monoclinic Ta$_{2}$VCo$_{2}$Ni (C2/m)
functional: r2SCAN+rVV10
ΔE$_{f}$: -0.2 eV/atom

monoclinic HfSTe (C2/m)
functional: r2SCAN+rVV10
ΔE$_{f}$: -1.4 eV/atom